We ran PBE on the (010) surface of PdAuSn8 [C222] (5.8 Å film) (remark: doubtful: it includes the strain energy of another functional's geometry) and found that its surface formation energy is 0.32 J m⁻².
When the (001) surface of ScAlO3 perovskite [Pnma] (9.9 Å film) is calculated with LDA (remark: doubtful: it includes the strain energy of another functional's geometry), the surface formation energy is 2.27 J m⁻².
We ran SevenNet-0 (machine-learned potential) on the (101̄0) MgS surface [P6₃mc, hexagonal] (slab thickness = 3.5 Å) and found that its surface formation energy is 0.43 J m⁻².
We ran PBEsol on the (101) surface of ThCr2Si2-type BaRh2As2 [I4/mmm] (7.7 Å film) and found that its surface formation energy is 0.91 J m⁻².